Ge/Si(110) interface | HSE | E_v(Ge) - E_v(Si) 0.91 eV | E_c(Ge) - E_c(Si) -0.01 eV
1L SnS on a Sb(01-12) electrode | r2SCAN+rVV10 | rigid work of separation 0.424 J m-2 | WF of the contact 4.229 eV | ΔE_vac on adding the sheet -0.138 eV